Computed values

Crystal	Case	Functional	Remark	Result
aminated (001) surface of monoclinic HfO2 with bridging NH2 and OH densities of 3.8 and 3.8 nm⁻², respectively	reaction N-H* + HfCl4 → N-HfCl3* + HCl, 1.06 nm² supercell, gas pressure 10 Pa	transition-state theory on r2SCAN+rVV10	this method missed its lab check on sticking probabilities; the slab has a lower form; with estimated vibrations	log10 of the prefactor of the reaction from the adsorbed state in s⁻¹ (250 °C) 12.6; log10 of the rate constant of the reaction from the adsorbed state in s⁻¹ (250 °C) 0.0
a-SiO2 with a surface OH coverage of 4.1 per nm²	reaction O-H* + Co(iPr-amd)2 → O-Co(iPr-amd)* + HiPr-amd (Co(iPr-amd)2 = bis(N,N'-diisopropylacetamidinato)cobalt) at a full inhibitor layer of (dimethylamino)trimethylsilane (bound by SiMe3(NMe2) + H* → SiC3H9* + C2H7N; 2.8 per nm²), supercell area of 1.45 nm²	rev-vdW-DF2//r2SCAN+rVV10	not checked against measurements; a higher saddle may lie on the way; from a constrained structure, not a true saddle; one patch of a glass that a learned potential made; the slab has a lower form; the true top may be higher	transition-state energy (relative to the separated reactants) 2.09 eV; activation barrier (from the adsorbed state) 2.81 eV; shift of the transition-state energy by the inhibitor (inhibited less uninhibited surface, each at its best site) 2.83 eV
bare TiN(100)	reaction C5H7N2* + H2 → IMe + H* at a full inhibitor layer of 1,3-dimethylimidazol-2-ylidene (bound by IMe → C5H7N2* + ½ H2; 3.4 per nm²), 1.78 nm² cell, gas at 10 Pa	transition-state theory on r2SCAN+rVV10	this method missed its lab check on layers' densities and losses; a higher saddle may lie on the way	log10 of the net rate per site in s⁻¹, ignoring competing reactions (150 °C) -14.3; log10 of the net rate per site in s⁻¹, ignoring competing reactions (250 °C) -9.8; log10 of the net rate per site in s⁻¹, ignoring competing reactions (350 °C) -6.8; log10 of the net rate per site in s⁻¹, ignoring competing reactions (450 °C) -4.7
bare tungsten(110)	tris(dimethylamino)silane adsorbed on a full inhibitor layer of butanethiol (bound by BuSH → C4H9S* + ½ H2; 6.1 per nm²), 1.48 nm² supercell, gas pressure 10 Pa	transition-state theory on rev-vdW-DF2//r2SCAN+rVV10	not checked against measurements; with estimated vibrations	log10 of the equilibrium fractional coverage by the intact molecule, ignoring reactions (250 °C) -11.3